When Si: the Si(001) surface with 2 Br and 1 H added, and 2 Si removed, structure 0f21bc is calculated with PBEsol, the ΔE vs. initial structure is 0.05 eV.

When Al2O3: the α-Al2O3(0001) surface with 2 F, 2 O and 2 H added, structure 80b443 is calculated with PBEsol, the ΔE vs. initial structure is 1.56 eV.

We ran PBEsol on AlN: AlN with 1 C and 3 O added, and 1 Al and 2 N removed, in charge state −1, structure 639964 and found that its ΔE vs. initial structure is -2.11 eV.

We ran PBEsol on HfO2: monoclinic HfO2 with 1 C, 1 F and 3 H added, and 1 O removed, structure cc5368 and found that its ΔE vs. initial structure is -2.69 eV.

When SiC: 4H-SiC with 3 Si added and 2 C removed, structure 8c64a4 is calculated with PBEsol, the ΔE vs. initial structure is -2.02 eV.

When MoS2: monolayer MoS2 with 1 Mo and 2 S removed, structure d8936a is calculated with PBEsol, the ΔE vs. initial structure is 0.99 eV.

We ran r2SCAN on MoSe2: monolayer MoSe2 with 1 F, 1 Mo and 1 O added, and 1 Se removed, structure 8ea8a0 and found that its ΔE vs. initial structure is -0.64 eV.

We ran r2SCAN on GaN: the GaN(10−10) surface with 4 Mg added and 3 Ga removed, structure a82266 and found that its ΔE vs. initial structure is -1.37 eV.

When MgO: MgO with 1 C and 2 H added, and 1 Mg removed, in charge state +2, structure d99240 is calculated with PBEsol, the ΔE vs. initial structure is -0.30 eV.

When TiN: the TiN(001) surface with 1 Cl, 1 O and 1 Ti added, structure 97d19c is calculated with PBEsol, the ΔE vs. initial structure is -1.09 eV.

When SiO2: α-quartz with 1 N and 3 H added, in charge state +1, structure 71cc8b is calculated with r2SCAN, the ΔE vs. initial structure is -1.05 eV.

When BN: monolayer hexagonal BN with 1 C, 1 O and 1 H added, and 1 B and 2 N removed, structure 36d8c9 is calculated with PBEsol, the ΔE vs. initial structure is -2.69 eV.